Simulation summary

1. amorphous InGaZnO4 (cooled at 270 K/ps), O atom (bonded to 1 In, 1 Ga and 1 Zn at 1.80 to 2.10 Å), defect-free, quenched sample 2: HSE06 on r2SCAN geometries (remark: such values missed their lab check; a learned potential made the glass; the sign means little, as η is near 1) ¹⁷O NMR quadrupolar coupling parameter C_Q 4.69 MHz